First-principles data

Compound; Case; Theory; Remark; Activation energy relative to the separately adsorbed reactants [eV]
elementary step CH3C(CH)C(CH2)CH3* + O* → CH3C(CH)C(CH)CH3* + OH* on Ru(10-11); -; r2SCAN+rVV10//rev-vdW-DF2; the same calculation in rev-vdW-DF2 missed its lab check; 1.37
the reaction CH3C(C)CH2* + O* → CH3C(C)CH* + OH* on W(110); -; optB88-vdW//rev-vdW-DF2; the same calculation in rev-vdW-DF2 missed its lab check; 1.28
the reaction cyclo[CCCHCHCHCH]* + O* → cyclo[CCCCHCHCH]* + OH* on Rh(211); -; RPBE//rev-vdW-DF2; -; 1.55
Co(TMEDA)Cl2* conversion to Co(TMEDA)Cl* by reaction with AlCl2* (by-product AlCl3*) on the Al/Co-terminated CoAl(110) slab; tmeda: tetramethylethylenediamine; RPBE//rev-vdW-DF2; "may include the slab's own magnetism; a lower minimum lies just before the saddle; only an estimate, as no saddle converged; the top lies below the separated reactants or products"; -0.06
reaction Mo(acac)* + O* → Mo* + CH3C(O)2CHC(CH3)O* on Mo(110); acac: acetylacetonate; r2SCAN+rVV10//rev-vdW-DF2; "the same calculation in rev-vdW-DF2 missed its lab check; only an estimate, as no saddle converged"; 1.35
the reaction WF* + H* → W* + HF* on Si-terminated tetragonal WSi2(112); -; rev-vdW-DF2; "this method missed its lab check; a much lower path may exist"; 3.15
AlF* + H* → HF* + Al* on Al3Ti(110) (Al termination); -; r2SCAN+rVV10//rev-vdW-DF2; "the same calculation in rev-vdW-DF2 missed its lab check; a lower path, on which other bonds change too, may exist"; 2.22
the reaction Ir(MeCp)(chd)* + O* → Ir(cyclo[CH2CHCHCHCHCH])(MeCp)* + OH* on Ir(111) precovered with 5.0 O per nm²; 1.61 nm² cell, chd: 1,3-cyclohexadiene; RPBE//rev-vdW-DF2; -; 0.80
the reaction TaCl5* + AlI2* → TaCl4* + AlClI2* on Al-terminated Al3Ta(110); -; r2SCAN+rVV10//rev-vdW-DF2; the same calculation in rev-vdW-DF2 missed its lab check; 0.07
elementary step CH2C(CH)O* + O* → CH2C(C)O* + OH* on Pt(111); -; rev-vdW-DF2; this method missed its lab check; 1.42
reaction H2* + Br* → HBr* + H* on Si/Ti-terminated C54-TiSi2(131) (axes a < b < c); -; r2SCAN+rVV10//rev-vdW-DF2; "the same calculation in rev-vdW-DF2 missed its lab check; DFT didn't follow the whole path; the top lies below the separated reactants or products"; 1.72
reaction TiH(CH3)Cl2* + H* → Ti(CH3)Cl2* + H2* on Al-terminated γ-TiAl(110); -; r2SCAN+rVV10//rev-vdW-DF2; "the same calculation in rev-vdW-DF2 missed its lab check; the saddle is only one stage's, and another may be higher; DFT didn't follow the whole path; the slab's lower magnetic state isn't used"; 1.64
reaction of adsorbed N,N'-diisopropylacetamidinate with adsorbed H2O2 to give adsorbed N,N'-diisopropylacetamidine and adsorbed OOH on Cu(111); HiPr-amd: N,N'-diisopropylacetamidine, iPr-amd: N,N'-diisopropylacetamidinate; r2SCAN+rVV10//rev-vdW-DF2; the same calculation in rev-vdW-DF2 missed its lab check; 0.05
Ta(NH)F4* + H* → Ta(NH)F3* + HF* on the N-terminated ε-TaN(10-11) surface; -; RPBE//rev-vdW-DF2; "only an estimate, as no saddle converged; a reactant or product has no intact minimum"; 2.62
reaction NH* + O* → OH* + N* on Si-terminated CoSi2(111) precovered with 5.4 SiCl per nm²; 1.12 nm² surface supercell; optB88-vdW//rev-vdW-DF2; "the same calculation in rev-vdW-DF2 missed its lab check on clean surfaces' barriers; a lower minimum lies just before the saddle; only an estimate, as no saddle converged; the top lies below the separated reactants or products"; 0.32
reaction Ti(N(CH3)2)CpN* + H* → TiCpN* + HN(CH3)2* on N/Ti-terminated TiN(100); -; optB88-vdW//rev-vdW-DF2; "the same calculation in rev-vdW-DF2 missed its lab check; the saddle is only one stage's, and another may be higher; DFT didn't follow the whole path"; 1.47